InPSi₂ in P2₁/m, No. 11; r2SCAN+rVV10; magnetic moment 0.0 μB/atom